crystal, case, functional, remark, result
O_i at the Si/Si₀.₇₅Ge₀.₂₅(001) heterointerface, 1.66 x 10^14 cm^-2, DFT-r2SCAN, the alloy is an ordered stand-in; a nearly equal site gives another shift, E(solute at interface) − E(solute in bulk Si₀.₇₅Ge₀.₂₅) 0.02 eV; E_seg (from bulk Si) -0.03 eV; dopant energy in bulk Si relative to bulk Si₀.₇₅Ge₀.₂₅ 0.05 eV; change in the band offsets of Si relative to Si₀.₇₅Ge₀.₂₅ -0.06 eV
Ge/Si₀.₂₅Ge₀.₇₅(001) heterojunction with an interfacial Ge or Si atom replaced by Zn, 0.79 x 10^14 cm^-2, DFT-r2SCAN, the alloy is an ordered stand-in, E(solute at interface) − E(solute in bulk Si₀.₂₅Ge₀.₇₅) -0.19 eV; E_seg (from bulk Ge) 0.06 eV
Pt_Ti at the Ti₅Si₃(10-11)/Si(001) interface, 1.69 x 10^14 cm^-2, DFT-HSE06, another sort of site lies lower; a nearly equal site gives another shift; the contact is strongly strained; an idealized interface; the same calculation in r2SCAN failed its lab check, E(solute at interface) − E(solute in bulk Ti₅Si₃) -0.19 eV
Ge in place of Si at the interface of TiSi(101) on Si(001), 1.69×10¹⁴ per cm², DFT-HSE06, an idealized interface; the same calculation in r2SCAN failed its lab check, E_seg (from bulk Si) -0.07 eV; E(solute at interface) − E(solute in bulk TiSi) -0.42 eV; partitioning energy (bulk TiSi minus bulk Si) 0.34 eV; change in n-type Schottky barrier height (doped − undoped) -0.02 eV
Te_N substitutional defect at the interface between ZrB₂(0001) and GaN(0001), 0.71 x 10^14 cm^-2, DFT-r2SCAN, the reference site may not be converged; an idealized interface; this method failed its lab check on Si and Ge, E(solute at interface) − E(solute in bulk GaN) -2.11 eV
Sc₃Si₅(11-20)/Si(001) interface with Sb substituted for Si, 1.12 x 10^14 cm^-2, DFT-HSE06, an idealized interface; the same calculation in r2SCAN failed its lab check, E_seg (from bulk Si) -1.56 eV; E(solute at interface) − E(solute in bulk Sc₃Si₅) -0.46 eV; partitioning energy (bulk Sc₃Si₅ minus bulk Si) -1.09 eV; change in n-type Schottky barrier height (doped − undoped) -0.03 eV
S in place of Ge or Si at the interface of NiSi0.5Ge0.5(10-1) on Si0.5Ge0.5(111), 1.88×10¹⁴ per cm², DFT-HSE06, another sort of site lies lower; an idealized interface; the same calculation in r2SCAN failed its lab check, E(solute at interface) − E(solute in bulk Si₀.₅Ge₀.₅) -3.08 eV; E(solute at interface) − E(solute in bulk NiSi₀.₅Ge₀.₅) -1.93 eV; impurity transfer energy from bulk Si₀.₅Ge₀.₅ to bulk NiSi₀.₅Ge₀.₅ -1.16 eV; change in n-type Schottky barrier height (doped − undoped) -0.11 eV
NiSi(101)/Si(111) interface with S substituted for Si, 1.95 x 10^14 cm^-2, DFT-r2SCAN, an idealized interface; this method failed its lab check, E_seg (from bulk Si) -3.07 eV; E(solute at interface) − E(solute in bulk NiSi) -2.50 eV; partitioning energy (bulk NiSi minus bulk Si) -0.58 eV; change in n-type Schottky barrier height (doped − undoped) -0.15 eV